First-principles data

HSE06+D3(BJ) predicts that trigonal Zr3S3Se2Te (P3m1) (-0.8% biaxial strain parallel to (0001)) has a calculated electronic band gap of 0.0 eV. PBEsol gives monoclinic Al2Ba2O5 (C2/m) (remark: doubtful) a mh* (harmonic average over directions) of 2.753 m0. RS-DDH gives monoclinic NiSr2BaO4 (C2/c) a magnetic moment of 0.2 μ_B/atom. HSE06+BSE gives rhombohedral H3SBr (R3m) a lowest direct exciton binding energy of 0.770 eV, a photon energy of the first optically allowed exciton resonance of 5.001 eV and a RI at 589 nm (incl. excitons) of 2.163.